Within r2SCAN, a Cs4RbSiBiAs2(001) slab in No. 11 (remark: perhaps lowered by a distortion) is found to have a surface energy of 0.14 J m-2.
a Sr4Ag2HgCd3V6O24(010) slab in No. 1 was studied in r2SCAN, where its surface energy equals 0.43 J m-2.
Within r²SCAN+rVV10, an ordered W0.5Mo0.5Te2(0001) slab in No. 187 is found to have a surface energy of 0.19 J m-2.
Within r²SCAN+rVV10, a SnGeSeS(011) slab in No. 26 is found to have a surface energy of 0.38 J m-2.
a MgHgCd2S4(101) slab in No. 121 was studied in r2SCAN, where its surface energy equals 0.60 J m-2.
Within r2SCAN, a MgGe(101) slab in No. 123 is found to have a surface energy of 0.54 J m-2.
The (101) surface of HfSnO4 in P21212 was studied in r2SCAN, where its surface energy equals 1.61 J m-2.
a Be2(NH3)B2N2F4(0001) slab in No. 143 was studied in r²SCAN+rVV10 (remark: may be polar), where its surface energy equals 0.32 J m-2.
The (021) surface of AlGe2As in Pmm2 was studied in r2SCAN (remark: may be polar), where its surface energy equals 1.11 J m-2.
Within r²SCAN+rVV10, the (112) surface of OF in C2/c is found to have a surface energy of 0.12 J m-2.
Within r2SCAN, a Na4Ba3Ge2N6(001) slab in No. 12 is found to have a surface energy of 0.55 J m-2.
Within r2SCAN, a Bi2Ti2O7(01-13) slab in No. 144 (remark: perhaps lowered by a distortion) is found to have a surface energy of 0.77 J m-2.
Within r2SCAN, a Sm11Rh4Hg9(100) slab in No. 65 is found to have a surface energy of 1.06 J m-2.
a Nb3CAs(010) slab in No. 63 was studied in PBEsol, where its surface energy equals 1.89 J m-2.
a KAu3SnSi2Te6(20-21) slab in No. 149 was studied in r²SCAN+rVV10, where its surface energy equals 0.42 J m-2.
a Bi3Pt3O11(111) slab in No. 201 was studied in r2SCAN, where its surface energy equals 1.46 J m-2.